{"compound": "Ba3Ti2O7", "space_group": "I4/mmm", "method": "r2SCAN", "density-of-states mass of conduction electrons [m0]": 1.6, "effective density of states for electrons at T = 300 K [per cm³]": 5.2e+19, "energy difference between the first and second conduction bands [eV]": 0.05, "hole eff. mass [m0]": 4.7, "DOS effective mass m*_DOS (holes) [m0]": 14, "N_V (300 K) [per cm³]": 1.3e+21}